{"formula": "Ru(0001), with a full layer of H in fcc hollows", "case": "surface Ru atom (bonded to H and 12 Ru; 2.1 Å below the adsorbate-free surface's top heavy atom; one of 3 alike) beside intact adsorbed SiH2(NEt2)2, coverage 0.63 per nm²", "xc": "r2SCAN ΔSCF on r2SCAN+rVV10 geometries", "remark": "its lab check passed, but had no case like this; at best metastable, as a reacted form is lower", "Ru 3d5/2 core-level binding energy relative to EF (calibrated against one experimental peak) [eV]": 280.03, "EB(Ru 3d5/2) − EB(substrate Ru 3d5/2) [eV]": 0.04, "Ru 3d5/2 CLS in the initial-state approximation, relative to the substrate peak [eV]": 0.07, "Ru 3d5/2 final-state shift vs. the substrate line [eV]": -0.03}